Simulation summary

hybrid DFT (HSE06) gives triclinic Pd3Si4Br22 [P-1] a computed band gap of 2.40 eV. hybrid DFT (HSE06) gives rhombohedral Ba3Cd2O3Se2 [R3m] a computed band gap of 2.80 eV. hybrid DFT (HSE06) gives tetragonal K2SrSn4 [I4/mcm] a computed band gap of 0.00 eV. hybrid DFT (HSE06) predicts that rhombohedral CsRbSr2F6 [R32] has a computed band gap of 8.31 eV.